First-principles data

Within DFT (PBEsol), AgBr₃ (space group #166) is found to have a lowest optical phonon at the zone centre (negative if imaginary) of 51.02 cm⁻¹.

Within HSE06 hybrid DFT, Ba₂Ga (space group #140) is found to have a lowest optical phonon at the zone centre (negative if imaginary) of -96.34 cm⁻¹.

Zn₂GaAl₂ (space group #139) was studied in DFT (PBEsol), where its lowest optical phonon at the zone centre (negative if imaginary) equals 49.50 cm⁻¹.

Within r2SCAN meta-GGA, TaNb₃Mo₄ (space group #47) (+0.8% [010] uniaxial strain) is found to have a lowest optical phonon at the zone centre (negative if imaginary) of 92.38 cm⁻¹.

Within PET-OMAD-S (machine-learned potential), Zr₄PtZn (space group #65) is found to have a lowest optical phonon at the zone centre (negative if imaginary) of 23.03 cm⁻¹.

BeHg₃S₂Se₂ (space group #42) (-2% (001) biaxial strain) was studied in r2SCAN meta-GGA, where its lowest optical phonon at the zone centre (negative if imaginary) equals 18.68 cm⁻¹.

Within r2SCAN meta-GGA, TaPt₈ (space group #139) is found to have a lowest optical phonon at the zone centre (negative if imaginary) of 86.07 cm⁻¹.

Within DFT (PBEsol), InB4NAs4 (space group R3m) (+2.4% biaxial strain in the (10-10) plane, other dimensions held) is found to have a lowest optical phonon at the zone centre (negative if imaginary) of 64.78 cm⁻¹.